First-principles data

compound  case  theory  remark  result
splitting of W(CH$_3$)$_4$* into W(CH$_3$)$_3$* and CH$_3$* on the tetragonal WSi$_2$(112) surface with silicon as the outermost layer  -  r2SCAN+rVV10//rev-vdW-DF2  this method puts whole depositions too far uphill  energy of reaction with all species adsorbed separately -1.14 eV
elementary step acac* + CH$_3$CH$_2$OH* -> Hacac* + CH$_3$CH$_2$O* on the Rh(111) surface  Hacac: acetylacetone (enol), acac: acetylacetonate  r2SCAN+rVV10//rev-vdW-DF2  not checked against measurements; the slab's lower magnetic state isn't used  energy of reaction with all species adsorbed separately -0.17 eV
non-crystalline SiO$_2$ with 4.1 surface OH groups per square nanometer  reaction C4H10O3P* + H2O → BuPO3H2 + OH* at a full inhibitor layer of butylphosphonic acid (bound by BuPO3H2 + OH* → PC4H10O3* + H2O; 3.4 per nm²), 1.45 nm² cell  r2SCAN+rVV10  this method missed its lab check on layers' densities and losses; one patch of a glass that a learned potential made; the slab has a lower form  ΔE, separated reactants → adsorbed products -0.51 eV; reaction energy to the fully separated products, referenced to the separated reactants 0.62 eV; ΔE$_{des}$ (gaseous product) 1.13 eV
the reaction Al(CH3)Br2* → Al(CH3)Br* + Br* on Al-terminated Al3Ta(110)  -  optB88-vdW//rev-vdW-DF2  this method puts whole depositions too far uphill  energy of reaction with all species adsorbed separately 0.39 eV
loss of one H atom from adsorbed CH$_3$CH(CH$_3$)NCCH$_2$ to the surface, forming CH$_3$C(CH$_3$)NCCH$_2$* and H*, on Si-terminated NiSi$_2$(111)  -  rev-vdW-DF2  not checked against measurements  energy of reaction with all species adsorbed separately 0.50 eV
reaction IrCp(CO)2* → Ir(CO)2* + (Cp)* on Al/Ir-terminated IrAl(110)  -  RPBE//rev-vdW-DF2  this method puts whole depositions too far uphill  energy of reaction with all species adsorbed separately -0.08 eV
strained Si$_{0.5}$Ge$_{0.5}$(001)-(2×1):H, lattice-matched in plane to Si (−2.0%), with the reaction site excluded from the H coverage  reaction Cl* + H* → HCl(g) (recombinative desorption) at neighbouring atoms of two dimers in one row (Ge-Cl and Ge-H), 2.36 nm² cell  HSE06-D3(BJ)//r2SCAN+rVV10  not checked against measurements; a state with two lone dangling bonds may have a lower, spin-polarized form; one random arrangement of the alloy  net reaction energy to the desorbed, separated products 2.48 eV; ΔE$_r$ to the adsorbed product state, prior to desorption 2.19 eV; desorption energy of the volatile product 0.29 eV
bare Ru(0001)  reaction C5H9O2* → C4H9* + CO2 at a full inhibitor layer of pivalic acid (bound by tBuCOOH → C5H9O2* + ½ H2; 3.8 per nm²), 1.57 nm² cell  optB88-vdW//r2SCAN+rVV10  r2SCAN+rVV10 missed its lab check on layers' densities and losses; other bonds change too  E$_{rxn}$, adsorbed final state 1.33 eV; energy change of reaction, with the gaseous product released from the surface 1.23 eV; ΔE$_{des}$ (gaseous product) -0.10 eV
amorphous Al2O3 with 7.2 OH per nm²  reaction O-H* + SiH2Cl2 → O-SiH2Cl* + HCl, 1.11 nm² cell  ωB97M-V//r2SCAN+rVV10  not checked against measurements; one patch of a glass that a learned potential made; other bonds change too; the slab has a lower form  ΔE, separated reactants → adsorbed products -1.24 eV; reaction energy to the fully separated products, referenced to the separated reactants -0.79 eV; ΔE$_{des}$ (gaseous product) 0.45 eV
surface decomposition of CH$_3$CHCHC* to CH$_2$CHCHC* + H* on the Si termination of TiSi$_2$(111) in the C54 phase  -  r2SCAN+rVV10//rev-vdW-DF2  not checked against measurements; the surface itself rearranges  energy of reaction with all species adsorbed separately 0.15 eV
bare Si(100), with buckled dimers (p(2×2))  reaction Si3H8 → SiH(SiH3)2* + H*, 1.18 nm² cell  rev-vdW-DF2//r2SCAN+rVV10  not checked against measurements  ΔE, separated reactants → adsorbed products -2.27 eV
the reaction CH3CHC(O)CHCHCHCH* + O* → CH3CHC(O)CHCHCHC* + OH* on Ir(111)  -  rev-vdW-DF2  not checked against measurements  energy of reaction with all species adsorbed separately 0.28 eV